monoclinic HfO2 [P21/c], Ba on Hf's site next to Nb on Hf's site, charge -2, spin 1/2, about C1 symmetry, nucleus: O with 1 Hf at 1.99 Å, 1 Nb at 1.99 Å and 1 Ba at 2.55 Å, 1.99 Å from the atom with the most spin | DD-PBE0 on HSE06 geometries | isotropic ¹⁷O hyperfine constant A$_{iso}$: 3.69 MHz | anisotropic part b of the ¹⁷O hyperfine interaction (A∥ = a$_{iso}$ + 2b): -5.58 MHz | Voronoi spin population of the atom: 0.045 electrons
α-Al$_2$O$_3$ [R$\bar{3}$c], Be replacing Al (BeAl), charge 0, spin 1/2, about C1 symmetry, nucleus: O with 4 Al at 1.87 to 2.03 Å, 2.46 Å from the atom with the most spin | r2SCAN on HSE06 geometries (remark: in a test radical the isotropic part was over 25% off the all-electron value) | isotropic ¹⁷O hyperfine constant A$_{iso}$: -25.9 MHz | anisotropic part b of the ¹⁷O hyperfine interaction (A∥ = a$_{iso}$ + 2b): -26.0 MHz